Computed values

Task: estimate the DFT-r2SCAN result for NbMn4Zn (F-43m).
Answer: n(Nb 4d) per atom summed over filled states 4.6, occupied Nb 4d band center relative to the Fermi level -2.26 eV, n(Mn 3d) per atom summed over filled states 5.9, occupied Mn 3d band center relative to the Fermi level -2.39 eV, n(Zn 3d) per atom summed over filled states 9.9 and occupied Zn 3d band center relative to the Fermi level -7.25 eV

Task: estimate the DFT-r2SCAN result for La2Pd3Ga5 (Ibam).
Answer: n(Ga 4s) per atom summed over filled states 1.1, occupied Ga 4s band center relative to the Fermi level -6.42 eV, n(Ga 4p) per atom summed over filled states 2.1 and occupied Ga 4p band center relative to the Fermi level -2.79 eV

Task: estimate the DFT-r2SCAN result for Mg9In2Bi (P4/mmm).
Answer: n(Bi 6p) per atom summed over filled states 4.6 and occupied Bi 6p band center relative to the Fermi level -3.25 eV

Task: estimate the DFT-r2SCAN result for Pt9Zn2In (P4/mmm).
Answer: n(Pt 5d) per atom summed over filled states 9.0, occupied Pt 5d band center relative to the Fermi level -3.25 eV, n(Zn 3d) per atom summed over filled states 10, occupied Zn 3d band center relative to the Fermi level -7.05 eV, n(In 5s) per atom summed over filled states 1.2 and occupied In 5s band center relative to the Fermi level -6.50 eV

Task: estimate the DFT-r2SCAN result for Ti6In2P (P-62m).
Answer: n(Ti 3d) per atom summed over filled states 2.9, occupied Ti 3d band center relative to the Fermi level -1.27 eV, n(In 5s) per atom summed over filled states 1.2, occupied In 5s band center relative to the Fermi level -5.98 eV, n(In 5p) per atom summed over filled states 2.7 and occupied In 5p band center relative to the Fermi level -2.22 eV

Q: What does DFT-r2SCAN give for KSCN (Pbcm)?
A: The n(K 3p) per atom summed over filled states is 6.0, the barycentre of the filled part of the K 3p band referenced to the valence band edge Ev is -12.52 eV, the n(C 2p) per atom summed over filled states is 2.1, the barycentre of the filled part of the C 2p band referenced to the valence band edge Ev is -4.00 eV, the n(N 2p) per atom summed over filled states is 3.7 and the barycentre of the filled part of the N 2p band referenced to the valence band edge Ev is -3.19 eV.

Task: estimate the DFT-r2SCAN result for Rb2InRhO4 (P-3m1).
Answer: n(Rh 4d) per atom summed over filled states 7.4, barycentre of the filled part of the Rh 4d band referenced to the valence band edge Ev -2.25 eV, n(O 2p) per atom summed over filled states 5.0 and barycentre of the filled part of the O 2p band referenced to the valence band edge Ev -3.39 eV

Q: What does DFT-r2SCAN give for TbRhGe (Pnma)?
A: The n(Ge 4p) per atom summed over filled states is 2.9 and the occupied Ge 4p band center relative to the Fermi level is -3.13 eV.